First-principles data

## Cs3SrPb2Cl9 (P-3m1, #164)
r²SCAN+D3(BJ) results
remark: doubtful: it includes the strain energy of another functional's geometry
formation energy: -2.09 eV per atom

## ordered In0.5Ga0.5S0.5Se0.5 (P3m1, #156)
r²SCAN+D4 results
calculated minimum direct energy gap: 1.092 eV